{"formula": "Ag2Te2S", "sg": "C2/m", "case": "(010) surface, 8.5 Å film", "xc": "vdW-DF2", "near-Fermi-level density of states (DOS, window half-width ≈ 0.2 eV) [states/eV per atom]": 0.374}
{"formula": "CuGeSiP3", "sg": "Cm, No. 8", "case": "(010) surface, 5.6 Å thick film", "xc": "DFT-HSE06", "near-Fermi-level density of states (DOS, window half-width ≈ 0.2 eV) [states/eV per atom]": 0.262}
{"formula": "Sc5Sb4Te", "sg": "I4/m, No. 87", "xc": "DFT-PBEsol", "near-Fermi-level density of states (DOS, window half-width ≈ 0.2 eV) [states/eV per atom]": 0.278}
{"formula": "LaRh4Ge2", "sg": "P42/mnm", "case": "neutral Rh vacancy, 28-atom cell, from the pure elements", "xc": "PET-MAD-S 1.6 (machine-learned potential)", "E_f [eV]": 1.62}
{"formula": "Nb5S4", "sg": "I4/m, No. 87", "case": "Cl on the S site, substitution level 1/12", "xc": "r²SCAN+SOC", "remark": "doubtful: it includes the strain energy of another functional's geometry", "ΔE_sub [eV]": 1.38}
{"formula": "W3MoRu12", "sg": "Pmm2", "case": "neutral B interstitial, 32-atom cell", "xc": "HISS", "near-Fermi-level density of states (DOS, window half-width ≈ 0.4 eV) [states/eV per atom]": 0.650}
{"formula": "fluorite americium dioxide", "xc": "DFT-r2SCAN", "remark": "doubtful", "near-Fermi-level density of states (DOS, window half-width ≈ 0.4 eV) [states/eV per atom]": 0.689, "near-EF spin polarization [%]": 100}
{"formula": "Ba2CuO3", "sg": "Immm, No. 71", "case": "Ru on the Cu site, substitution level 1/5", "xc": "SevenNet-0 (machine-learned potential)", "ΔE_sub [eV]": 0.14}
{"formula": "ilmenite cadmium metastannate", "case": "Rh on the Sn site, substitution level 1/8", "xc": "r²SCAN+D3(BJ)-ATM", "remark": "doubtful: the run may have ended in a false, metastable or unconverged electronic or spin state", "maximum local spin moment [μB]": 0.545}
{"formula": "V7Ir", "sg": "I4/mmm, No. 139", "case": "Mo on the vanadium site (site 2 of 3), substitution level 1/28", "xc": "DFT-r2SCAN", "a-axis length [angstrom]": 4.218, "lattice parameter c [angstrom]": 11.94, "average nearest-neighbor distance at the 8-coordinate dopant site [angstrom]": 2.586, "ΔV/V (per-atom volumes) [%]": 0.584}
{"formula": "TiTa3Nb2C3", "sg": "P3m1", "case": "neutral Ta vacancy (site 1 of 3), 36-atom cell", "xc": "MS-PBEl", "near-Fermi-level density of states (DOS, window half-width ≈ 0.4 eV) [states/eV per atom]": 0.558}
{"formula": "ScAuAg", "sg": "P4/nmm, No. 129", "case": "(100) surface, 3.5 Å thick film", "xc": "PET-OMat-S (machine-learned potential)", "surface energy [J m⁻²]": 1.20}